- As substituting for Si on the film side of the interface between Si and amorphous Ti₀.₅₀Si₀.₅₀ (sample 1, site 1, coordinated by 4 Ti and 1 Si): a tunnelling model on HSE06 + SOC log10(contact resistivity in ohm-cm²) -9.25
- P_Si defect with 1 Ge and 3 Si in its coordination shell at site 3 in plane 5 of the Si₀.₅Ge₀.₅/a-Ti₀.₅₀(Si,Ge)0.50 junction (wide sample 3): a tunnelling model on HSE06 + SOC log10(contact resistivity in ohm-cm²) -9.26
- boron dopant at void site 1, surrounded by 2 Ti and 4 Si atoms, in an amorphous Ti₀.₅₀Si₀.₅₀ contact layer on silicon (wide sample 8): a tunnelling model on HSE06 + SOC log10(contact resistivity in ohm-cm²) -8.60